Calculated properties

Li2Na2O2S2Zr [C2/m]
functional: AM05
remark: doubtful: it includes the strain energy of another functional's geometry
Na2Li2ZrO4–Na2Li2ZrS4 mixing energy (C2/m endmembers as reference): 47.24 meV atom⁻¹

Li2Na2OS3Zr [Cm]
functional: DFT-HSE06
remark: doubtful: the cell and its end members may not have kept one structure
Na2Li2ZrO4–Na2Li2ZrS4 mixing energy (C2/m endmembers as reference): -2.018 meV atom⁻¹